Calculated properties

1. Rb2ZnCl2Br2 (I4/mmm): SevenNet-l3i5 (machine-learned potential) (remark: without LO-TO splitting) highest zone-center phonon 160 cm⁻¹
2. Cr8Ir (I4/mmm): PET-OMat-S (machine-learned potential) (remark: without LO-TO splitting) highest zone-center phonon 352 cm⁻¹
3. AuAg2SnBi (P3m1): MACE-MPA-0 (machine-learned potential) (remark: without LO-TO splitting) highest zone-center phonon 109 cm⁻¹
4. Mo1 O8 Si1 Y2 (I-4, No. 82): MACE-MPA-0 (machine-learned potential) (remark: without LO-TO splitting) highest zone-center phonon 871 cm⁻¹
5. F6 In1 Ni1 Tl1 (P312, No. 149): CHGNet 0.3.0 (machine-learned potential) (remark: without LO-TO splitting) highest zone-center phonon 456 cm⁻¹
6. In4 Sn3 (R-3m, No. 166): PET-OMat-S (machine-learned potential) (remark: doubtful: it relaxed to a cell whose proportions differ from the given one's by over 8%; without LO-TO splitting) highest zone-center phonon 130 cm⁻¹
7. Bi1 In2 Te1 (R-3m, No. 166): DFT-PBEsol (remark: without LO-TO splitting) highest zone-center phonon 112 cm⁻¹
8. Ru5 Ta2 (R-3m, No. 166): PET-OMAD-S (machine-learned potential) (remark: without LO-TO splitting) highest zone-center phonon 215 cm⁻¹